amorphous In-Zn oxide (In:Zn = 2:1), Zn atom (bonded to 4 O at 1.94 to 2.07 Å), defect-free, quenched sample 3
functional: r²SCAN with semicore states
remark: such values missed their lab check; a learned potential made the glass
⁶⁷Zn quadrupolar coupling constant C_Q: 9.5 MHz

amorphous GaZnO_x (Ga/Zn = 1/5), Zn atom (bonded to 4 O at 1.91 to 2.16 Å) (the lower in coupling of 2 such), no defects, quench #6
functional: r²SCAN with semicore states
remark: such values missed their lab check; a learned potential made the glass
⁶⁷Zn quadrupolar coupling constant C_Q: -33.3 MHz

amorphous Ga-Zn oxide (Ga:Zn = 1:1), Zn atom (bonded to 4 O; 3.87 Å from the defect) at an O vacancy holding one H (charge -1; as H on metal; the missing O was bonded to 2 Ga and 1 Zn; nearest metals Ga at 1.9 Å, Zn at 2.1 Å, Ga at 2.6 Å, Zn at 3.0 Å and Zn at 3.1 Å)
functional: r2SCAN meta-GGA
remark: such values missed their lab check; a learned potential made the glass; metals trap two of the electrons
⁶⁷Zn quadrupolar coupling constant C_Q: 32.8 MHz
quadrupole asymmetry parameter η: 0.08

amorphous In-Ga-Zn-O (In:Ga:Zn = 1:3:6), Zn atom (bonded to 4 O; 2.32 Å from the defect) at interstitial H (charge +1; as a hydroxyl; nearest metals Ga at 2.2 Å, Zn at 2.3 Å, Zn at 2.3 Å, Zn at 2.7 Å and Zn at 2.8 Å)
functional: LAK on r²SCAN geometries
remark: such values missed their lab check; a learned potential made the glass; includes a lasting rearrangement of the glass
⁶⁷Zn quadrupolar coupling constant C_Q: -14.1 MHz

amorphous InZnO_x (In/Zn = 1/5), Zn atom (bonded to 4 O; 3.99 Å from the defect) at an O vacancy holding one H (charge +1; as H on metal; the missing O was bonded to 4 Zn; nearest metals Zn at 1.9 Å, Zn at 2.0 Å, Zn at 2.1 Å, Zn at 3.1 Å and Zn at 3.1 Å)
functional: HSE06 on r²SCAN geometries
remark: such values missed their lab check; a learned potential made the glass
⁶⁷Zn quadrupolar coupling constant C_Q: -16.1 MHz

amorphous Ga-Zn oxide (Ga:Zn = 1:2), Zn atom (bonded to 4 O; 3.84 Å from the defect) at an O vacancy holding two H (charge 0; as two H on metals; the missing O was bonded to 1 Ga and 3 Zn; nearest metals Ga at 1.7 Å, Zn at 2.2 Å, Zn at 2.4 Å, Zn at 2.5 Å and Zn at 3.3 Å)
functional: r2SCAN meta-GGA
remark: such values missed their lab check; a learned potential made the glass; includes a lasting rearrangement of the glass
⁶⁷Zn quadrupolar coupling constant C_Q: 22.3 MHz
quadrupole asymmetry parameter η: 0.24

amorphous In-Ga-Zn-O (In:Ga:Zn = 2:1:3), Zn atom (neighbours O at 1.84, 1.85 and 1.96 Å; nearest metal In at 3.03 Å; 2.2 Å from the defect) at an O vacancy (charge +2; the missing O was bonded to 1 Ga and 3 Zn; nearest metals Zn at 2.2 Å, Ga at 2.2 Å, Zn at 2.2 Å, Zn at 2.6 Å and Ga at 3.2 Å)
functional: LAK on r²SCAN geometries
remark: such values missed their lab check; a learned potential made the glass; includes a lasting rearrangement of the glass
⁶⁷Zn quadrupolar coupling constant C_Q: 59.2 MHz
quadrupole asymmetry parameter η: 0.40

amorphous InZnO_x (In/Zn = 1/3), Zn atom (bonded to 4 O; 3.74 Å from the defect) at interstitial H (charge -1; as H on metal; nearest metals Zn at 1.6 Å, In at 1.9 Å, Zn at 2.7 Å, Zn at 3.0 Å and Zn at 3.1 Å)
functional: HSE06 on r²SCAN geometries
remark: such values missed their lab check; a learned potential made the glass; usually not the lowest form at this charge
⁶⁷Zn quadrupolar coupling constant C_Q: -31.7 MHz

amorphous Ga-Zn oxide (Ga:Zn = 2:1), Zn atom (bonded to 4 O at 1.95 to 2.09 Å), defect-free, quenched sample 4
functional: r²SCAN with semicore states
remark: such values missed their lab check; a learned potential made the glass
⁶⁷Zn quadrupolar coupling constant C_Q: 15.5 MHz